Simulation summary

| compound | space group | method | result | lab value |
|---|---|---|---|---|
| Lu2CI2 | P-4m2 | r2SCAN+rVV10 | volume 27 Å³ per atom | - |
| α-BiO$_{6}$Pb$_{2}$V | - | HSE06 | theoretical least direct gap 3.79 eV | - |
| AsB$_{2}$CsO$_{6}$ | Ima2 | r2SCAN+rVV10 | volume 12 Å³ per atom | - |
| CdCuPS$_{4}$ | P$\bar{4}$2c | r2SCAN | formation energy -0.5 eV per atom | - |
| Ba(OH)2·H2O | Pm | r2SCAN, on the structure from r2SCAN+rVV10 | electronic permittivity in r2SCAN 2.77 | - |
| Cu$_{3}$VO$_{4}$ (copper(I) vanadate) | I$\bar{4}$2m | PBE | net magnetic moment 0.0 μB per atom | - |
| Mg4NiRh | I422 | r2SCAN | net magnetic moment 0.0 μB per atom | - |
| NaAlSi | P4/nmm | r2SCAN | shear modulus 28 GPa; Young's modulus 69 GPa | - |
| zinc-blende beryllium oxide | - | r2SCAN | electronic permittivity by r2SCAN 2.96 | BeO (P63mc): electronic permittivity 2.95 (square of refractive index) |
| NaFeIO6 | C2 | r2SCAN+U | volume 13 Å³ per atom | - |
| S$_{4}$SnTl$_{3}$ | I$\bar{4}$3m | r2SCAN | net magnetic moment 0.0 μB per atom | - |
| AcPdSb | F$\bar{4}$3m | r2SCAN | net magnetic moment 0.0 μB per atom | - |
| Nb2AsN | P63/mmc | PBE | formation energy -0.8 eV per atom | - |
| LuOs$_{2}$Si$_{2}$ | I4/mmm | r2SCAN | formation energy -0.7 eV per atom | - |
| TlAlTe2 | I-42d | HSE06 | theoretical band gap 2.2 eV | - |
| La$_{2}$SnTe$_{3}$ | P$\bar{4}$m2 | HSE06 | theoretical band gap 0.2 eV | - |